First-principles data

At the PBEsol+D3 level, a 2D sheet of brucite MgH2O2 (2 layers) shows an electron affinity (EA) of 0.32 eV.
At the HSE06@PBE level, the (100) surface of ZnAs (Pbca) (8.6 Å film) shows an electron affinity (EA) of 4.07 eV.